DFT results

PBE0-D3(BJ)//ωB97X-D3(BJ) run on gas-phase dissociation SiH2(NMe3) → SiH2 + NMe3 (remark: not checked against measurements) finished: bond dissociation energy at 0 K = 1.46 eV
scalar-relativistic r2SCAN run on isolated system of one neutral xenon atom and one neutral platinum atom, lowest electronic state found, positive if the Pt end is positive finished: dipole moment (1.5 Å apart) = 0.99 D, dipole moment (1.6 Å apart) = 0.96 D, dipole moment (1.8 Å apart) = 0.55 D, dipole moment (2 Å apart) = -0.07 D, dipole moment (2.2 Å apart) = -0.66 D, dipole moment (2.4 Å apart) = -1.08 D
PBE0-D3(BJ) run on the gas-phase reaction Zr(nBu)Cl3 → ZrCl3 + nBu finished: Zr-C distance to the leaving ligand in the reactant = 2.159 Å, total Wiberg-Mayer bond order to the leaving ligand = 0.90, relaxed force constant of the bond that breaks = 217 N/m, Bader charge on the leaving ligand in the reactant = -0.40 e, electronic dissociation energy to unrelaxed fragments = 332 kJ/mol
optB88-vdW//rev-vdW-DF2 run on the reaction Ir(CH2CHCHCH2)(Cp)* + O* → Ir(CH2CHCHCH2)* + cyclo[CH(O)CHCHCHCH]* on Ir(111) (remark: this method puts whole depositions too far uphill) finished: reaction energy (each species adsorbed separately) = -2.45 eV
rev-vdW-DF2 run on reaction Ir(EtCp)* → Ir* + (EtCp)* on Al/Ir-terminated IrAl(110) (remark: this method missed its lab check; the barrier may be too low, as DFT didn't follow the whole path; a much lower path may exist; DFT didn't follow the whole path) finished: activation barrier from the adsorbed reactant = 2.22 eV
r2SCAN+rVV10 run on ferroelectric orthorhombic (Pca2_1) ZrO2 with 6.25% uncompensated oxygen vacancies (per O site), stress-free, Zr32O60 cell, lowest unconstrained path found for polarization reversal in 32 formula units (remark: not checked against measurements; the saddle is unconfirmed; its saddle is one of uniform reversal; a path that begins at a vacancy wasn't tried) finished: switching barrier = 37.7 meV per formula unit
r2SCAN+rVV10 run on α-quartz SiO2(10-10) with 7.6 vicinal silanols per nm², band of the O-H stretch of hydrogen-bonded OH bonded to Si (5 modes per cell), 1.3 nm² cell (remark: such values missed their lab check in r2SCAN+rVV10; rough for a hydrogen-bonded group) finished: anharmonic wavenumber (Morse estimate) = 3145 cm-1
LAK on r2SCAN geometries run on amorphous Ga2O3, Ga atom (neighbours O at 1.87, 1.87 and 1.92 Å; H at 1.56 Å; nearest metal Ga at 2.85 Å; 1.56 Å from the defect) at an O vacancy holding one H (charge -1; as H on metal; the missing O was bonded to 3 Ga; nearest metals Ga at 1.5 Å, Ga at 1.7 Å, Ga at 2.2 Å, Ga at 2.9 Å and Ga at 3.4 Å) (remark: such values missed their lab check; a learned potential made the glass; metals trap two of the electrons, and in HSE06 such forms are almost never as stable as charge +1; includes a lasting rearrangement of the glass) finished: quadrupole coupling C_Q of ⁷¹Ga = -22.2 MHz, field-gradient asymmetry η = 0.49